Simulation summary

| formula | case | method | remark | initial-state O 1s core-level shift (CLS) from the mean O binding energy in the defect-free film [eV] | defect-induced initial-state shift in the O 1s binding energy of the same atom [eV] |
|---|---|---|---|---|---|
| InGaZnO₄ in a low-density amorphous state at 4.75 g/cm³ | O atom (bonded to 1 In, 1 Ga and 1 Zn; 3.17 Å from the defect) at an O vacancy (charge +2; the missing O was bonded to 1 In and 2 Ga; nearest metals In at 2.5 Å, Ga at 2.6 Å, Ga at 2.8 Å, Zn at 3.3 Å and Zn at 3.3 Å) | r2SCAN meta-GGA | not checked against measurements; a learned potential made the glass; without the cell's charged background, about 0.2 eV higher per unit of positive charge; with the core hole its sign may differ | 0.80 | 0.38 |